Computed values

Mg3RuO4 in I-43m, #217 | hybrid DFT (HSE06) | calculated least direct gap: 3.27 eV | calculated band gap with spin-orbit coupling: 3.20 eV
B3As2P in Cmc21, #36 | hybrid DFT (HSE06) | calculated least direct gap: 1.90 eV | calculated band gap with spin-orbit coupling: 1.74 eV
In2GeS2 in P-3m1, #164 | hybrid DFT (HSE06) | calculated least direct gap: 1.02 eV | calculated band gap with spin-orbit coupling: 0.91 eV
ordered Cd0.4Zn0.6Se0.6S0.4 in Cmc21, #36 | hybrid DFT (HSE06) | calculated least direct gap: 2.26 eV | calculated band gap with spin-orbit coupling: 2.17 eV